Simulation summary

Compound  Symmetry  Case  Method  Remark  Result
MgCd2Te3(11-20) slab  P3m1  slab thickness = 4.6 Å  PBE  -  ionization energy 5.58 eV
LiMgOs2O6  R32  -  MACE-MPA-0 (machine-learned potential)  doubtful: the cell and its end members may not have kept one structure  energy of mixing from LiOsO3 and MgOsO3 in the R-3c structure 3.443 meV/atom
HfSSe  P-3m1  neutral vacant S site, relative to the pure elements, supercell of 24 atoms  LDA  doubtful: it includes the strain energy of another functional's geometry  defect formation energy 4.33 eV
zinc-blende AlAs  F-43m  Mg substituting for Al, 1 in 16  r2SCAN  doubtful  substitution energy 0.93 eV
SiC3  P-4m2  -  GFN1-xTB (tight binding)  -  volume 8.2 Å³/atom
Ba2SrTi3O9  Cmmm  -  PBEsol+U  -  volume 12.5 Å³/atom
ordered InP0.6Sb0.4  I-4m2  -  PBE+D3  -  calculated band gap 0.00 eV
TiRuO4  Cmmm  (010) surface, 6.6 Å film  r2SCAN  -  work function 5.74 eV
Al2InGa3As6  P31m  -  GFN1-xTB (tight binding)  -  highest zone-centre vibration of the computed cell 353.0 cm⁻¹
WMoS3Se  P3m1  Mo-site Cr, 1/4 substitution  PET-OMat-S (machine-learned potential)  doubtful: it includes the strain energy of another functional's geometry  substitution energy 0.66 eV
InGaAl2N4  I-4  (100) surface, 11.5 Å film  SevenNet-l3i5 (machine-learned potential)  -  surface energy 2.38 J/m2
ordered Ga0.4Al0.6As  Cm  neutral vacant Al site (site 2 of 3), relative to the pure elements, supercell of 30 atoms  SevenNet-0+D3(BJ) (machine-learned potential)  -  defect formation energy 2.60 eV
δ′-NbN  P63/mmc  (10-10) surface, 7.7 Å film  PBEsol  -  density of states within about 0.2 eV of the Fermi level 0.483 states/eV per atom
CsRbO6Cl2  R3m  -  PBE  -  energy of formation -0.76 eV/atom
NaCoF4(010) slab  Cmmm  slab thickness = 14.2 Å  PBEsol  -  electron affinity 7.05 eV
RuCuAl4  I422  neutral Ru-on-Cu antisite defect, supercell size: 24 atoms  PBEsol  -  density of states within about 0.4 eV of the Fermi level 0.492 states/eV per atom